Calculated properties

| Crystal | Space group | Case | Functional | Remark | Result | experimental value |
|---|---|---|---|---|---|---|
| Li3Pb | Fm-3m | on the lattice of Li3Ge | PET-OMAD-S (machine-learned potential) | - | bulk modulus 56 GPa | - |
| CdS | No. 186 | cell parameters taken from CdSe | GGA-PBE | - | elastic Debye temperature 224.7 K | unstrained CdS (wurtzite, P63mc): Debye temperature 215 K (calorimetric, low-temperature limit) |
| Co2NiCu | P-6m2 | - | SevenNet-0 (machine-learned potential) | - | shear modulus (Hill average) 65.22 GPa; Young's modulus (Hill average) 178.4 GPa; elastic constant C11 337.0 GPa; elastic constant C12 214.1 GPa; elastic constant C13 144.4 GPa; elastic constant C33 351.8 GPa | - |
| Ba3HfZr2O9 | No. 65 | - | GGA-PBEsol | doubtful | lattice constant b 17.73 Å | - |